Simulation summary

Formula, Symmetry, Case, Functional, Remark, Result
gas-phase dissociative electron attachment e⁻ + B(NH2)(NHtBu)2 → B(NHtBu)2⁻ + NH2, -, -, ωB97M-V//ωB97X-D3(BJ), not checked against measurements, thermodynamic threshold (T = 0 K) 5.01 eV
Ta2N, P-31m, "dissolved Sb, chemical potentials bounded by the elemental phases or spontaneous vacancy formation, competing compounds not considered", PBEsol on r2SCAN geometries, not checked against measurements, "equilibrium activation energy for diffusion by the interstitial mechanism, relative to its most stable site (Ta-rich limit) 5.86 eV; equilibrium activation energy for diffusion by the interstitial mechanism, relative to its most stable site (N-rich limit) 7.44 eV"
MoSi2, I4/mmm, "Os-for-Si substitution, chemical potentials bounded by the elemental phases or spontaneous vacancy formation, competing compounds not considered", optB86b-vdW on r2SCAN geometries, not checked against measurements; may not be converged with the cell's size, "solution energy of Os under Mo-rich conditions, relative to bulk Os 3.16 eV; solution energy of Os under Si-rich conditions, relative to bulk Os 3.85 eV"
gas-phase dissociation SeMe(NEt2)⁻ (in loosely held pieces) → Se(NEt2)⁻ + CH3, -, -, ωB97M-V//ωB97X-D3(BJ), not checked against measurements, energy change on dissociation at 0 K 0.89 eV
amorphous In-Zn oxide (In:Zn = 2:1), -, "In atom (neighbours O at 2.11, 2.13, 2.14, 2.14 and 2.18 Å; nearest metal Zn at 3.14 Å; 4.79 Å from the defect) at an O vacancy holding one H (charge 0; as H on metal; the missing O was bonded to 2 In and 1 Zn; nearest metals In at 2.1 Å, In at 2.2 Å, Zn at 2.8 Å, In at 3.5 Å and Zn at 3.7 Å)", LAK on r2SCAN geometries, a learned potential made the glass; it may ionize in a larger cell; this form is never the stable one in HSE06, site-projected s spin magnetisation (PAW sphere) 0.003 electrons; p-orbital spin population in the atom's PAW sphere 0.000 electrons; d spin density integrated over the atom's PAW sphere 0.000 electrons
"aqueous conversion of [Ce(H2PO2)(H2O)7]²⁺ (dodecahedral, doublet, ligand bound by 1 O) to [Ce(H2PO2)(H2O)6]²⁺ (pentagonal bipyramidal, doublet, ligand bound by 1 O)", -, "balanced by liquid water; ligand, in any protonation state: hypophosphite", r2SCAN-D4/SMD//B3LYP-D4 with no outer waters, "not checked against measurements; Ce's f orbital was held fixed, which can move it by several kJ/mol", standard-state Gibbs free energy change (25 °C) 12.9 kJ mol⁻¹
splitting of SiH3CH3* into CH3* and SiH3* on the silicon-terminated (10-12) face of TaSi2 already carrying 15.7 adsorbed fluorine atoms per square nanometer, -, supercell area of 1.53 nm², r2SCAN+rVV10//rev-vdW-DF2, "the same calculation in rev-vdW-DF2 missed its lab check on clean surfaces' barriers; the layer has a lower arrangement that the search missed; the barrier may be too high, as the path starts above the reactants' lowest state; the surface itself rearranges; counts from the reactant's rearranged layer; the top may be too high, as its layer is in a higher form than the reactant's; the search may have missed a lower arrangement of the layer; may include a further rebuilding of the surface; the clean surface's value is doubtful", ΔETS relative to the clean surface (gas-phase reference for both) 0.88 eV
INT1 of Br2 oxidation of the In-Sb bond in the InSb cluster model In(OH)2(H2O)-SbH2 in water, -, "3 further explicit waters, etchant at 1 mol/L, multistep oxidation; at this point: with the bond whole and no new group other than water on the metal after the oxidant has split", B3LYP-D4/C-PCM, -, distance between the central In and the leaving Sb 3.206 Å